crystal & system & theory & remark & Bader partial charge on the reacting O atom in the transition-state structure [e] & Bader partial charge on the reacting H atom in the transition-state structure [e] & Bader partial charge on the reacting Ru atom in the transition-state structure [e] & Bader partial charge on the reacting C atom in the transition-state structure [e] \\
\hline
methylated amorphous SiO2 (a model of SiOCH), with 2.8 Si-CH3 and 1.4 OH per nm² & reaction O-H* + Ru(tmm)(CO)3 → O-Ru(CO)3(tmm·H)* (Ru(tmm)(CO)3 = tricarbonyl(trimethylenemethane)ruthenium) at a full inhibitor layer of butyltrihydroxysilane (bound by Si(nBu)(OH)3 → SiC4H11O3* + H*; 2.8 per nm²), less one molecule per cell,, 1.45 nm² cell & r2SCAN+rVV10 & a surface atom is drawn up, over an unknown barrier; an unconfirmed saddle; one patch of a glass that a learned potential made; the slab may have a lower form & -1.47 & 0.60 & 0.95 & -0.14 \\